[WC] PdSn4 (Ccce): average DOS within approximately ±0.2 eV of the Fermi level = 0.340 states/eV per atom
[DFT (r2SCAN)] MnFeTe2 (P-3m1) (remark: doubtful: it includes the strain energy of another functional's geometry): formation energy from the elements = -0.11 eV per atom
[HSE06@PBE] KBiSn2O6 (P4/mmm): theoretical direct gap Eg,dir = 4.330 eV
[hybrid DFT (HSE06)] yttrium monochloride (No. 166): theoretical bandgap = 0.00 eV